At the r²SCAN level, ScMgRh (Pnma, No. 62) shows an unscreened free-carrier plasma energy ħω_p of 3.90 eV, a minimum unscreened ħω_p over polarizations of 3.71 eV, a lowest bulk plasmon energy of 11.71 eV, a plasmonic quality factor −ε1/ε2 at 633 nm of 0.23, a solar absorptance of an opaque sample of 39 % and a daylight transmittance of a 10 nm film of 25 %.

According to r²SCAN, VCrRhIr (Pmmm, No. 47) has an unscreened free-carrier plasma energy ħω_p of 4.15 eV, a minimum unscreened ħω_p over polarizations of 3.88 eV, a lowest bulk plasmon energy of 12.21 eV, a plasmonic quality factor −ε1/ε2 at 633 nm of 0.09, a solar absorptance of an opaque sample of 32 % and a daylight transmittance of a 10 nm film of 10 %.